Formula	Symmetry	Case	Method	Remark	Result
heavily antimony-doped SnO$_{2}$ (P42/mnm) with 2.08% tin-site substitution (5.7×10²⁰ cm⁻³)	-	periodic charge-neutral doping, pristine r2SCAN lattice constants, SOC not included	r²SCAN	not checked against measurements	host-core-aligned shift of the valence band maximum (VBM) with doping -0.021 eV; valence-band-edge spectral weight after doping 98 %; percentage contribution of antimony to the valence band maximum (VBM) 0.0 %; host-core-aligned shift of the conduction band minimum (CBM) with doping -0.098 eV; Bloch character retained by the conduction band edge 98 %; Sb-projected weight of the conduction-band edge 3.0 %
Ru(0001), with a quarter layer of O in hcp hollows (2×2)	-	F atom (bonded to W; one of 4 alike) of intact adsorbed WF6, coverage 0.99 per nm²	RPBE ΔSCF on r2SCAN+rVV10 geometries	its lab check passed, but had no case like this; partly dissociated, with a bond stretched by over 18%; a bond of the surface opens	binding energy of the F 1s photoemission line (zero at the Fermi level, calibrated using one measured line) 683.59 eV
isolated Co atom on a suspended pristine 1H-MoSe$_{2}$ monolayer	-	-	HSE06+rVV10 on r2SCAN+rVV10 geometries	the same calculation in r2SCAN+rVV10 missed its lab check	adsorption energy at the most stable site, relative to the isolated atom (positive = bound) 1.12 eV; E$_{TS}$ − E$_{free}$ atom for penetration through the sheet -0.50 eV
reaction of adsorbed MoOCl$_{4}$ with adsorbed BH$_{2}$ to form adsorbed MoOCl$_{3}$ and BH$_{2}$Cl on Mo(321)	-	-	RPBE//rev-vdW-DF2	this method puts whole depositions too far uphill	reaction energy with each species adsorbed separately -0.26 eV
CaF2	Fm-3m	W on Ca's site, in the growth that favours it most, with chemical potentials relative to the elements of 0 eV for W and -5.96 eV for Ca	r2SCAN with HSE06 band edges	not checked against measurements	formation energy E$_{f}$ of the defect with charge +2 for a Fermi level at the top of the valence band -8.60 eV; formation energy E$_{f}$ of the defect with charge +1 for a Fermi level at the top of the valence band -2.98 eV; formation energy E$_{f}$ of the defect with charge 0 for a Fermi level at the top of the valence band 4.56 eV; defect formation enthalpy with the Fermi energy at midgap 0.84 eV
RhF$_{6}$ (g) + 3 HCHO (g) = Rh (s) + 3 CO (g) + 6 HF (g)	-	-	ωB97M-V with measured sublimation enthalpies	this method missed its lab check	enthalpy change of the reaction at 298 K -10.46 eV
(110)-oriented SrTiO$_{3}$/LaAlO$_{3}$ perovskite superlattice	-	1 and 1 cation planes in turn, stress-free, space group Pmma	GGA-PBEsol	not checked against measurements; its symmetry isn't settled	lowest Γ-point optical phonon frequency (40-atom cell, no LO-TO splitting) 20 cm-1; maximum optical phonon frequency at Γ (40-atom cell, LO–TO splitting neglected) 806 cm-1
titanium trialuminide (Al$_{3}$Ti)	#139	V_Al-V_Ti divacancy, D0_22 structure	r²SCAN	this method missed its lab check on diffusion in compounds; a lower path may exist; uses lower magnetic states in which it wasn't relaxed	migration barrier along c 2.35 eV; Q∥c (formation plus migration), stoichiometric crystal at 300 °C 5.80 eV
P on Si's site with added H near the interface of HfO2/SiO2 on Si0.75Ge0.25(001) strained to Si	-	3.1 Å beneath interface 1 in Si$_{0.75}$Ge$_{0.25}$, upper (001) Si$_{0.75}$Ge$_{0.25}$–SiO$_{2}$ interface	HISS	one site in one model; shallow levels aren't counted; the passivant doesn't stay bonded at the defect	charge state with minimum formation energy at the Si$_{0.75}$Ge$_{0.25}$ VBM 2 e; q (E$_{F}$ at Si$_{0.75}$Ge$_{0.25}$ CBM) 0.00 e
the gas-phase dissociative ionization e⁻ + InCl3(py) → InCl2(py)⁺ + Cl + 2 e⁻	-	py: pyridine	PBE0-D3(BJ)//ωB97X-D3(BJ)	not checked against measurements	thermochemical onset at 0 K 10.41 eV
SiC	P63mc	As on C's site at the triple Shockley stacking fault (5,3) on (0001), 4H polytype, Zhdanov numbers counted towards the Si face, charge +1, relative to its cubic site in the bulk on the polar fault's lower-energy side	r2SCAN (VASP)	not checked against measurements; uncertain by about 0.01 eV from the potential step across the fault	site energy at 0.9 Å from the fault center toward the cation face (cubic stacking) 0.235 eV; site energy at 1.6 Å from the fault center toward the anion face (cubic stacking) 0.173 eV; E$_{seg}$ (hexagonal stacking, 3.5 Å from the fault midplane toward the cation face) 0.194 eV; site energy at 4.1 Å from the fault center toward the anion face (cubic stacking) 0.109 eV; E$_{site}$ (hexagonal stacking, 14.2 Å from the fault midplane toward the anion face) 0.000 eV
(100) surface of Si$_{0.5}$Ge$_{0.5}$ in the 2×1 reconstruction with one H at each end of every dimer	-	etch step (*Si)Ge(OH)3 + H2O(g) → *SiH + Ge(OH)4(g) (H2O breaking the last Ge-Si back bond; once the site has reacted with 2 H2O), initial coordination shell of the reacting Ge: 3 O at 1.78, 1.79 and 1.80 Å plus 1 Si at 2.39 Å, scissile bond 2.39 Å, supercell area 1.22 nm²	r2SCAN+rVV10	one random arrangement of the alloy; the saddle covers only part of the step	change Δp in the outward component of the cell's electric dipole moment from the starting surface to the activated complex 0.27 e Å; partial atomic charge (Hirshfeld) of the reacting Si in the transition structure -0.12 e; partial atomic charge (Hirshfeld) of the reacting Ge in the transition structure 0.66 e; partial atomic charge (Hirshfeld) of the reacting O in the transition structure -0.13 e; partial atomic charge (Hirshfeld) of the reacting H in the transition structure 0.14 e
amorphous InGaZnO$_{4}$ quenched at 3 K/ps	-	In atom (bonded to 5 O; 3.17 Å from the defect) at an O vacancy holding two H (charge 0; as two H on metals; the missing O was bonded to 1 In, 1 Ga and 1 Zn; nearest metals Zn at 2.1 Å, In at 2.1 Å, Zn at 2.7 Å, Ga at 3.0 Å and Ga at 3.1 Å)	LAK on r2SCAN geometries	such values missed their lab check, which had only other elements; a learned potential made the glass	¹¹⁵In quadrupole coupling C_Q (eQV_zz/h) 280 MHz
alpha-quartz silicon dioxide	#154	complex of Si-site As and an O-site vacancy, total spin moment of 0 μB in the +1 charge state and 1 μB in the 0 charge state, with a metastable structure in the +1 charge state	HISS	such values missed their lab check	energy released on relaxing charge state +1 from the equilibrium geometry of charge state 0 to its own 2.02 eV; dimensionless Huang–Rhys coupling constant S for the defect relaxing in charge state +1 from its charge 0 geometry 90; effective mode energy in charge state +1, one-dimensional +1/0 configuration coordinate 19 meV; energy released on relaxing charge state 0 from the equilibrium geometry of charge state +1 to its own 2.27 eV; dimensionless Huang–Rhys coupling constant S for the defect relaxing in charge state 0 from its charge +1 geometry 97; effective mode energy in charge state 0, one-dimensional +1/0 configuration coordinate 20 meV
gaseous tBuNHNH2⁺	-	doublet, cation of: tert-butylhydrazine	ωB97X-D3(BJ)	-	internuclear distance of the C–H bond 1.101 Å; shortest C–C bond length 1.529 Å; longest C–C bond 1.535 Å; internuclear distance of the C–N bond 1.494 Å; internuclear distance of the N–H bond 1.013 Å; nitrogen–nitrogen distance 1.312 Å
transition state of the gas-phase protolysis Pt(CH3)3Cp + HCl → Pt(CH3)2CpCl + CH4	-	singlet PES, step 2/2	ωB97X-D3(BJ)	-	magnitude of ν$_{imag}$ 55 cm-1; length of the extra platinum-hydrogen bond connecting the two reaction partners 1.91 Å; MBO(Pt–H) for the additional bond between reactants 1 and 2 0.18; overall charge on the first reactant's atoms by Hirshfeld (stockholder) partitioning 0.60 e
gas-phase dissociative ionization e⁻ + Ga(MeCp)Me2 → GaMe2⁺ + MeCp + 2 e⁻	-	-	r2SCAN-D4//ωB97X-D3(BJ)	not checked against measurements	thermochemical onset at 0 K 8.76 eV
Si dangling bond with three O back bonds near the interface of SiO$_{2}$ on 4H-SiC{0001} polar faces	-	4.6 Å into the amorphous SiO2 from interface 1, the Si face, (0001), of 4H-SiC against SiO2, total charge 0, reaction: Si-Cl + H2O → Si-OH + HCl	HISS + transition-state theory with a kT/h prefactor	one path at one site in one model; the bonds that change differ from those named; an end point may not be fully relaxed; not checked against measurements	log10(k$_{f}$/s⁻¹) with zero-point energy correction at 125 °C -5.0; log10(k$_{f}$/s⁻¹) with zero-point energy correction at 400 °C 2.5
CN adsorbed on Co/Si-terminated CoSi$_{2}$(110)	-	1.21 nm² of surface per periodic cell	r2SCAN+rVV10//rev-vdW-DF2	not checked against measurements	adsorbate formation energy, averaged over all adsorbates at 10.7/nm², with respect to CH$_{4}$(g), NH$_{3}$(g) and H$_{2}$(g) 3.07 eV; adsorbate formation energy, averaged over all adsorbates at 11.5/nm², with respect to CH$_{4}$(g), NH$_{3}$(g) and H$_{2}$(g) 3.24 eV; adsorbate formation energy, averaged over all adsorbates at 13.2/nm², with respect to CH$_{4}$(g), NH$_{3}$(g) and H$_{2}$(g) 3.49 eV
substitutional S (Si site, 4.2 Å deep) in Si-terminated RhSi(011) (MnP prototype)	-	lattice parameters b < a < c	BEEF-vdW on rescaled rev-vdW-DF2 geometries	the same calculation in rev-vdW-DF2 missed its lab check on pure metals; run without spin, though it may be magnetic	incorporation energy of S in place of Si (vs. gaseous H$_{2}$S less H$_{2}$ for S, crystalline Si for the removed atom) 1.32 eV
NH$_{2}$O⁻-induced splitting of the Si–N bond of the water-solvated silicon nitride cluster Si(OH)$_{3}$-NHSiH$_{3}$	-	extra explicit waters: 3, etchant: 1 M, mechanism: associative	ωB97M-V/C-PCM//B3LYP-D4	this method missed its lab check; the change with temperature is unreliable; ωB97M-V's Si-N barriers are far below those from measured etch rates	log₁₀(k$_{TST}$/s⁻¹) per bond (80 °C, [etchant] = 1 M) 3.7
Ta–Pt pair (neutral atoms, isolated)	-	state: lowest found, energy reference: free atoms	scalar-relativistic Hartree-Fock	not checked against measurements	interatomic potential energy U(r) at r = 1 Å 291.7 eV
TiN(100) (clean surface)	-	reaction WCl5 → WCl4* + Cl* at a full inhibitor layer of acetic acid (bound by AcOH → C2H3O2* + ½ H2; 5.6 per nm²), cell footprint 1.78 nm²	r2SCAN+rVV10	-	net Bader charge of the reacting Ti atom at the TS 2.05 e; net Bader charge of the reacting W atom at the TS 1.94 e; net Bader charge of the reacting Cl atom at the TS -0.69 e
amorphous mixed oxide of indium, gallium and zinc in the atomic proportions 2:1:1	-	O atom (bonded to 1 In and 2 Ga; 3.25 Å from the defect) at an O vacancy (charge 0; the missing O was bonded to 2 In and 1 Ga; nearest metals Ga at 1.6 Å, In at 1.7 Å, In at 2.2 Å, Zn at 3.8 Å and In at 3.9 Å)	r²SCAN	not checked against measurements; a learned potential made the glass; with the core hole its sign may differ	initial-state contribution to the O 1s binding energy shift from the average over O atoms in the defect-free film -0.34 eV; initial-state ΔBE(O 1s) vs. the same atom without the defect -0.02 eV
Y2Mo3Si4	P21/c	r2SCAN structure, axes c < a < b	HSE06	-	average carrier speed at the Fermi level 2.98 ×10⁵ m/s
m-hafnia	-	Hf-site Cu, total spin moment of 2 μB in the +1 charge state and 1 μB in the 0 charge state	HISS	the same atoms are lower as another defect; the spin is unsure; such values missed their lab check	FWHM at 0 K of the luminescence from electron capture by a centre of charge +1 0.49 eV
amorphous mixed oxide of indium, gallium and zinc in the atomic proportions 2:1:3	-	Ga atom (bonded to 4 O; 3.95 Å from the defect) at an O vacancy holding two H (charge +2; as one H on metal and a hydroxyl; the missing O was bonded to 1 In and 3 Zn; nearest metals Zn at 1.7 Å, Zn at 2.2 Å, Zn at 2.2 Å, In at 2.5 Å and Zn at 3.0 Å)	r²SCAN	such values missed their lab check; a learned potential made the glass	quadrupole interaction constant C_Q of the ⁷¹Ga nucleus 20.0 MHz; η$_{Q}$ 0.47
Os2Al3-type Ru2Al3(110) with one adsorbed C atom per cell	-	155 Å² surface cell	LAK + Boltzmann transport	the same calculation in r2SCAN missed its lab check on pure metals	1 − p, with p the Fuchs specularity parameter (0 for specular reflection) 0.494; thickness-normalized surface resistivity contribution, Δρ·t per surface, thick film, current-direction average 25.36 μΩ cm nm; surface-scattering contribution to the resistivity–thickness product per surface, thick-film limit, current along [1$\bar{1}$0] 18.62 μΩ cm nm; surface-scattering contribution to the resistivity–thickness product per surface, thick-film limit, current along [001] 32.14 μΩ cm nm; diffuse scattering cross-section per defect, σ$_{diff}$ 13.5 Å²; added resistivity × thickness versus the clean surface, scaled to one defect per nm² 6.94 μΩ cm nm
CH$_{3}$CH(CH$_{2}$)CH$_{3}$ transfer from Al(CH$_{3}$CH(CH$_{2}$)CH$_{3}$)3F* to RhF$_{5}$* forming Al(CH$_{3}$CH(CH$_{2}$)CH$_{3}$)2F* and Rh(CH$_{3}$CH(CH$_{2}$)CH$_{3}$)F$_{5}$* on Al/Rh-terminated RhAl(110)	-	-	RPBE//rev-vdW-DF2	a lower path, on which other bonds change too, may exist; only an estimate, as no saddle converged; a reactant or product has no intact minimum	activation barrier from reactants adsorbed at infinite separation 2.49 eV
180° domain wall on the (10$\bar{1}$0) plane in wurtzite Al$_{0.750}$Sc$_{0.250}$N	-	zigzag inversion domain boundary (IDB*), single random configuration of 216 sites	r2SCAN+rVV10	not checked against measurements	DW energy 167 mJ/m²; mean energy barrier for one-step propagation of a planar domain wall 386 mJ/m²
clean Si(111)-2×2 with adatoms	-	band of the antisymmetric C-H stretch of CH3 bonded to Si (2 modes per cell) at the reacting site after the step SiH3CH3(g) → SiH2CH3* + H* (at an adatom and the nearest rest atom (bare Si and bare Si)), cell covering 1.5 square nanometres	r2SCAN+rVV10	the product may have lower forms	mean internuclear distance r of the bonds taking part in the stretch 1.093 Å; Cartesian spring constant between the bonded atoms along the internuclear axis 30.3 eV/Å²
slab of hexagonal wurtzite Al$_{0.67}$Sc$_{0.33}$N(0001) in contact on both sides with the Zr-terminated surface of short-circuited ZrB$_{2}$(0001) electrodes	-	8-cation-layer monodomain film, minority cations ordered in zigzag chains, sharp interfaces, AlB$_{2}$-structure ZrB$_{2}$ electrodes strained to the film lattice	RPBE on r2SCAN+rVV10 geometries	the same calculation in HSE06 missed its lab check; carriers spilled into the film in r2SCAN+rVV10, so barriers and fields reflect a pinned band edge, not the interface	electron barrier height for polarization directed away from the interface -0.35 eV; Schottky barrier for electrons Φ$_{Bn}$ (P toward the contact) 1.05 eV; p-type SBH (polarization away from the interface) 3.44 eV; φ$_{Bp}$ at the interface where P points from the film into the electrode 2.04 eV